Mn3Co4Si [I4/mmm] was studied in r2SCAN, where its compression modulus equals 220 GPa.
GaLaSi [#51] was studied in r2SCAN, where its compression modulus equals 80 GPa.
Within r2SCAN, AuIn7 [Fm-3m] is found to have a compression modulus of 47 GPa.
Within r2SCAN, O₄PdSb [#109] is found to have a compression modulus of 195 GPa.